Simulation summary

Within r²SCAN, an O vacancy with added F near the interface of amorphous Al2O3 on amorphous SiO2 (0.5 Å into the amorphous SiO2 from interface 1) (remark: one site in one model; shallow levels aren't counted; includes a wider rearrangement of the stack) is found to have a lowest-formation-energy charge state with the Fermi level at the valence band edge of amorphous Al$_{2}$O$_{3}$ of 1 e and a q(E$_{F}$ = E$_{CBM}$), a-Al$_{2}$O$_{3}$ of -1 e.